Calculated properties

Q: What does r2SCAN give for Pb3InRu4O14 (C2) (ISPIN = 1)?
A: The ΔHf is -1.25 eV/atom.

Task: estimate the r2SCAN result for Ir2CuB2 (C2).
Answer: ΔHf -0.12 eV/atom